Computed values

KLuTe4 in P4/nbm
functional: LDA+U
mean atomic volume: 30.8 Å3/atom

ordered Cd0.5Hg0.5Se in P-4m2
functional: DFT-HSE06
theoretical minimum direct energy gap: 0.677 eV

Ta2CrFeRu2 in C2/m
functional: WC
net magnetization: 0.24 μB per atom

RbCd4P2Sb in R-3m
functional: DFT-PBEsol
formation energy: -0.18 eV per atom